How well do first-principles methods describe Chevrel-phase YMo6Se8?

Lattice constant c: calculated: r2SCAN 11.82 Å | lab: 11.78 Å (rhombohedral, hexagonal axes)
Lattice constant a: calculated: r2SCAN 9.518 Å | lab: 9.43 Å (rhombohedral, hexagonal axes)
Band gap: calculated: r2SCAN 0.00 eV | lab: 0 eV (a metal, no gap)